r²SCAN-D4/SMD//B3LYP-D4 with 12 explicit outer waters run on [NiF(H2O)5]²⁺/[NiF(H2O)5]⁺ couple in aqueous solution (remark: the method's mean absolute error on like measurements is 0.30 V; a species may have a lower form) finished: standard reduction potential vs SHE = 1.95 V
r²SCAN-D4/SMD//B3LYP-D4 with no outer waters and a literature proton hydration energy run on aqueous half-reaction [VO2F2]⁻ + H2O + e⁻ ⇌ [VOF2(OH)2]²⁻ (remark: the same calculation in ωB97M-V/SMD missed its lab check; the method's mean absolute error on like measurements is 0.26 V) finished: standard reduction potential vs SHE = -0.73 V
ωB97M-V/SMD//B3LYP-D4 with no outer waters and a literature proton hydration energy run on aqueous half-reaction [Cu(NH3)(H2O)5]³⁺ + e⁻ ⇌ [Cu(NH3)(H2O)4]²⁺ + H2O (remark: this method missed its lab check; the method's mean absolute error on like measurements is 0.49 V) finished: standard reduction potential vs SHE = 3.52 V
r²SCAN-D4/SMD//B3LYP-D4 with no outer waters and a literature proton hydration energy run on aqueous reduction [Cu(H3SiO4)2(H2O)4] + e⁻ → [Cu(H3SiO4)2]⁻ + 4 H2O, ligand, in any protonation state: silicate (remark: the same calculation in ωB97M-V/SMD missed its lab check; the method's mean absolute error on like measurements is 0.26 V) finished: standard reduction potential vs SHE = 0.29 V
PBE0-D3(BJ)/SMD//B3LYP-D4 with no outer waters and a literature proton hydration energy run on reduction of neutral [TiF(OH)3(H2O)2] to its monoanion [TiF(OH)3(H2O)2]⁻ in water (remark: the same calculation in ωB97M-V/SMD missed its lab check; the method's mean absolute error on like measurements is 0.38 V) finished: standard reduction potential vs SHE = -1.17 V
ωB97M-V/SMD//B3LYP-D4 with 12 explicit outer waters run on [TiOCl2(OH)(H2O)2]⁻/[TiCl2(OH)3(H2O)]²⁻ redox couple in water (remark: the method's mean absolute error on like measurements is 0.19 V) finished: standard reduction potential vs SHE = -0.50 V
r²SCAN-D4/SMD//B3LYP-D4 with no outer waters and a literature proton hydration energy run on the aqueous half-reaction [Ru(NH3)3(H2O)4]⁴⁺ + e⁻ ⇌ [Ru(NH3)3(H2O)3]³⁺ + H2O (remark: the same calculation in ωB97M-V/SMD missed its lab check; the method's mean absolute error on like measurements is 0.26 V) finished: standard reduction potential vs SHE = 2.64 V
LC-ωPBE-D3(BJ)/SMD//B3LYP-D4 with no outer waters and a literature proton hydration energy run on the aqueous half-reaction [VCl5(H2O)] + e⁻ ⇌ [VCl5(H2O)]⁻ (remark: the same calculation in ωB97M-V/SMD missed its lab check; the method's mean absolute error on like measurements is 0.44 V) finished: standard reduction potential vs SHE = 2.89 V
LC-ωPBE-D3(BJ)/SMD//B3LYP-D4 with no outer waters run on aqueous half-reaction [TeOF3(OH)2]⁻ + 2 H⁺ + 2 e⁻ ⇌ [TeF3(OH)2]⁻ + H2O (remark: the same calculation in ωB97M-V/SMD missed its lab check; the method's mean absolute error on like measurements is 0.44 V) finished: standard reduction potential vs SHE = 1.14 V
r²SCAN-D4/SMD//B3LYP-D4 with 12 explicit outer waters run on aqueous [WOF2(OH)(H2O)2] + e⁻ = [WF2(OH)3(H2O)]⁻ (remark: the method's mean absolute error on like measurements is 0.30 V) finished: standard reduction potential vs SHE = -1.29 V
r²SCAN-D4/SMD//B3LYP-D4 with 12 explicit outer waters run on the aqueous half-reaction [Ru(NH3)6(H2O)]⁴⁺ + e⁻ ⇌ [Ru(NH3)6]³⁺ + H2O (remark: the method's mean absolute error on like measurements is 0.30 V) finished: standard reduction potential vs SHE = 1.55 V
r²SCAN-D4/SMD//B3LYP-D4 with 12 explicit outer waters run on the aqueous half-reaction [VOF(H2O)4]⁺ + e⁻ ⇌ [VF(OH)2(H2O)3] (remark: the method's mean absolute error on like measurements is 0.30 V) finished: standard reduction potential vs SHE = -0.11 V
PBE0-D3(BJ)/SMD//B3LYP-D4 with 12 explicit outer waters run on the aqueous half-reaction [Cu(C7H4O3)(H2O)4] + e⁻ ⇌ [Cu(C7H5O3)(OH)]⁻ + 3 H2O, ligand, in any protonation state: salicylate (remark: the method's mean absolute error on like measurements is 0.19 V) finished: standard reduction potential vs SHE = -0.06 V
PBE0-D3(BJ)/SMD//B3LYP-D4 with 12 explicit outer waters run on the aqueous half-reaction [WOCl(OH)3(H2O)]⁻ + e⁻ ⇌ [WCl(OH)5]²⁻ (remark: the method's mean absolute error on like measurements is 0.19 V) finished: standard reduction potential vs SHE = -1.32 V
r²SCAN-D4/SMD//B3LYP-D4 with no outer waters and a literature proton hydration energy run on the aqueous half-reaction [GeF2(OH)2(H2O)2] + 2 e⁻ ⇌ [GeOF2]²⁻ + 3 H2O (remark: the same calculation in ωB97M-V/SMD missed its lab check; the method's mean absolute error on like measurements is 0.26 V) finished: standard reduction potential vs SHE = -0.95 V
r²SCAN-D4/SMD//B3LYP-D4 with no outer waters run on combined e⁻ and H⁺ addition to [VOF5]²⁻ forming [VF5(OH)]²⁻ in aqueous solution (remark: the same calculation in ωB97M-V/SMD missed its lab check; the method's mean absolute error on like measurements is 0.26 V) finished: standard reduction potential vs SHE = 0.35 V